Calculated properties

Within PBE+D3(BJ), trigonal InScGeS in P3m1 is found to have an average volume per atom of 24.4 A^3/atom. Within Stillinger-Weber (force field), cubic ordered Cd0.25Hg0.75Se in P-43m (-0.5% isotropic strain within the (001) plane) is found to have a softest optical mode frequency at q = 0 (negative if unstable) of 66.10 1/cm. rhombohedral TiBaO3 (+3% strain along [0001], no Poisson relaxation) was studied in PBEsol, where its strain energy E_s equals 7.547 meV atom⁻¹ and its applied uniaxial stress (σ > 0 for tension) equals 6.402 GPa. Within SevenNet-l3i5 (machine-learned potential), rhombohedral CoRu in R-3m (+1.8% shear deformation between [11-20] and [1-100]) (remark: not the ground state) is found to have a strain energy E_s of 1.215 meV atom⁻¹ and a τ of 1.729 GPa.